Calculations on an F atom (bonded to C; one of 2 alike) of intact adsorbed CHF3 on pristine monoclinic HfO2(-111) (adsorbed at an areal density of 0.76/nm²) with PBEsol ΔSCF on r²SCAN+rVV10 geometries (remark: not checked against measurements) yield a core-level F 1s binding-energy shift (relative to F bonded to C in gaseous CHF3) of -0.44 eV.